Q: What does r2SCAN+rVV10 on rev-vdW-DF2 geometries give for an ordered monolayer of the amine C4H11N (R-NH2 → RNH2*, R = butyl) on clean rutile GeO2(110) (4.2 molecules per square nanometre, with 3 in the computational cell) (remark: this kind of calculation missed its lab check; sensitive to the slab's thickness; such changes were mostly too negative; not every molecule is bonded to the surface)?
A: The change in work function on coating (the step in the vacuum level, with no band bending) is -2.95 eV.

Task: estimate the BEEF-vdW on rev-vdW-DF2 geometries result for an ordered monolayer of the phosphonic acid C6H6F9O3P (R-PO(OH)2 → RPO3H* + H*, R = 1H,1H,2H,2H-perfluorohexyl, H* on a surface anion) on adsorbate-free monoclinic ZrO2(-111) surface (2.25 molecules per square nanometre, with 1 in the computational cell) (remark: this kind of calculation missed its lab check; such changes were mostly too negative; protons moved, so the layer isn't quite the equation's product).
Answer: change in work function on coating (the step in the vacuum level, with no band bending) 0.29 eV

Q: What does optB88-vdW on rev-vdW-DF2 geometries give for an ordered monolayer of the sulfonic acid C8H18O3S (R-SO3H → RSO3* + H*, R = octyl, H* on a surface anion) on clean h-La2O3(0001) surface (3.74 molecules per square nanometre, with 2 in the computational cell) (remark: this kind of calculation missed its lab check; such changes were mostly too negative; includes a rearrangement of the surface)?
A: The change in work function on coating (the step in the vacuum level, with no band bending) is -0.31 eV.

Q: What does r2SCAN+rVV10 on rev-vdW-DF2 geometries give for an ordered monolayer of the aminosilane C16H34F3NSi (O-H* + R-SiMe2(NMe2) → O-SiMe2R* + HNMe2, R = 12,12,12-trifluorododecyl) on (0001)-oriented α-Al2O3 with a hydroxylated surface (15.3 bridging OH sites/nm²) (3.41 molecules per square nanometre, with 2 in the computational cell) (remark: this kind of calculation missed its lab check; such changes were mostly too negative)?
A: The change in work function on coating (the step in the vacuum level, with no band bending) is 2.22 eV.

Q: What does r2SCAN+rVV10 on rev-vdW-DF2 geometries give for an ordered monolayer of the carboxylic acid C13H23F3O2 (R-COOH → RCOO* + ½ H2, R = 12,12,12-trifluorododecyl) on bare (110)-oriented tantalum surface (3.26 molecules per square nanometre, with 1 in the computational cell) (remark: this kind of calculation missed its lab check; such changes were mostly too negative; a carboxylate has bent over, and binds through its carbon too)?
A: The change in work function on coating is -0.84 eV.

Task: estimate the r2SCAN+rVV10 on rev-vdW-DF2 geometries result for an ordered monolayer of the phosphonic acid C4H11O3P (R-PO(OH)2 → RPO3H* + ½ H2, R = butyl) on bare ZrN(100) (4.77 molecules per nm², 1 per cell) (remark: this kind of calculation missed its lab check; such changes were mostly too negative).
Answer: change in work function on coating 0.32 eV

Q: What does r2SCAN+rVV10 on rev-vdW-DF2 geometries give for an ordered monolayer of the carboxylic acid C19H38O2 (R-COOH → RCOO* + ½ H2, R = octadecyl) on clean TiN(100) surface (3.74 molecules per square nanometre, with 1 in the computational cell) (remark: this kind of calculation missed its lab check; such changes were mostly too negative)?
A: The change in work function on coating is 0.25 eV.

Q: What does rev-vdW-DF2 give for an ordered monolayer of the alkyne C6H10 (R-C≡CH → RCC* + ½ H2, R = butyl) on bare (111)-oriented iridium surface (5.24 molecules per square nanometre, with 1 in the computational cell) (remark: this kind of calculation missed its lab check; such changes were mostly too negative)?
A: The change in work function on coating is -2.62 eV.

Task: estimate the optB88-vdW on rev-vdW-DF2 geometries result for an ordered monolayer of the thiol C11H25NS (R-SH → RS* + ½ H2, R = 11-aminoundecyl) on bare Al(111) (4.15 molecules per nm², 2 per cell) (remark: this kind of calculation missed its lab check; such changes were mostly too negative; noisy by about 0.05 eV; a thicker slab binds a little more weakly).
Answer: change in work function on coating -1.40 eV

Task: estimate the optB88-vdW on rev-vdW-DF2 geometries result for an ordered monolayer of the amine C12H27N (R-NH2 → RNH2*, R = dodecyl) on clean GaN(10-10) surface (3.04 molecules per square nanometre, with 1 in the computational cell) (remark: this kind of calculation missed its lab check; such changes were mostly too negative; protons moved, so the layer isn't quite the equation's product).
Answer: change in work function on coating (the step in the vacuum level, with no band bending) -0.74 eV

Task: estimate the rev-vdW-DF2 result for an ordered monolayer of the thiol C11H24OS (R-SH → RS* + ½ H2, R = 11-hydroxyundecyl) on bare (111)-oriented gold surface (4.58 molecules per square nanometre, with 1 in the computational cell) (remark: this kind of calculation missed its lab check; without the metal adatoms that real thiolates bind; such changes were mostly too negative; without the herringbone reconstruction).
Answer: change in work function on coating -1.95 eV

Q: What does rev-vdW-DF2 give for an ordered monolayer of the carboxylic acid C11H5F17O2 (R-COOH → RCOO* + ½ H2, R = 1H,1H,2H,2H-perfluorodecyl) on bare (111)-oriented rhodium surface (3.22 molecules per square nanometre, with 2 in the computational cell) (remark: this kind of calculation missed its lab check; such changes were mostly too negative)?
A: The change in work function on coating is 0.45 eV.

Q: What does optB88-vdW on rev-vdW-DF2 geometries give for an ordered monolayer of the amine C12H27N (R-NH2 → RNH2*, R = dodecyl) on bare Ru(10-10) (4.36 molecules per nm², 1 per cell) (remark: this kind of calculation missed its lab check; such changes were mostly too negative; noisy by about 0.05 eV)?
A: The change in work function on coating is -2.86 eV.

Q: What does r2SCAN+rVV10 on rev-vdW-DF2 geometries give for an ordered monolayer of the phosphonic acid C18H39O3P (R-PO(OH)2 → RPO3H* + H*, R = octadecyl, H* on a surface anion) on bare tetragonal SrTiO3(001), TiO2-ended (4.95 molecules per square nanometre, with 3 in the computational cell) (remark: this kind of calculation missed its lab check; such changes were mostly too negative)?
A: The change in work function on coating (the step in the vacuum level, with no band bending) is -0.73 eV.

Task: estimate the r2SCAN+rVV10 on rev-vdW-DF2 geometries result for an ordered monolayer of the thiol C7H8S (R-SH → RS* + ½ H2, R = benzyl) on clean RuAl(110) surface (3.99 molecules per square nanometre, with 2 in the computational cell) (remark: this kind of calculation missed its lab check; r2SCAN+rVV10's magnetism here may be an artefact; such changes were mostly too negative).
Answer: change in work function on coating -1.11 eV

Q: What does optB88-vdW on rev-vdW-DF2 geometries give for an ordered monolayer of the silanetriol C10H7F17O3Si (O-H* + R-Si(OH)3 → O-Si(OH)2R* + H2O, R = 1H,1H,2H,2H-perfluorodecyl) on hydroxylated rutile SnO2(110), with 4.7 terminal OH and 4.7 bridging OH per nm² (2.33 molecules per square nanometre, with 1 in the computational cell) (remark: this kind of calculation missed its lab check; sensitive to the slab's thickness; such changes were mostly too negative; the silanes aren't cross-linked)?
A: The change in work function on coating (the step in the vacuum level, with no band bending) is 1.36 eV.

Task: estimate the r2SCAN+rVV10 on rev-vdW-DF2 geometries result for an ordered monolayer of the carboxylic acid C7H6O2 (R-COOH → RCOO* + ½ H2, R = phenyl) on bare (111)-oriented silver surface (4.63 molecules per square nanometre, with 2 in the computational cell) (remark: this kind of calculation missed its lab check; such changes were mostly too negative).
Answer: change in work function on coating -0.72 eV

Q: What does rev-vdW-DF2 give for an ordered monolayer of the phosphonic acid C4H11O3P (R-PO(OH)2 → RPO3H* + ½ H2, R = butyl) on bare (111)-oriented platinum surface (4.28 molecules per square nanometre, with 2 in the computational cell) (remark: this kind of calculation missed its lab check; such changes were mostly too negative)?
A: The change in work function on coating is -2.09 eV.

Task: estimate the BEEF-vdW on rev-vdW-DF2 geometries result for an ordered monolayer of the amine C10H6F17N (R-NH2 → RNH2*, R = 1H,1H,2H,2H-perfluorodecyl) on clean NiAl(110) surface (3.46 molecules per square nanometre, with 2 in the computational cell) (remark: this kind of calculation missed its lab check; such changes were mostly too negative).
Answer: change in work function on coating -1.40 eV

Q: What does optB88-vdW on rev-vdW-DF2 geometries give for an ordered monolayer of the amine C10H6F17N (R-NH2 → RNH2*, R = 1H,1H,2H,2H-perfluorodecyl) on bare (111)-oriented nickel surface (2.75 molecules per square nanometre, with 1 in the computational cell) (remark: this kind of calculation missed its lab check; such changes were mostly too negative; noisy by about 0.05 eV)?
A: The change in work function on coating is -1.17 eV.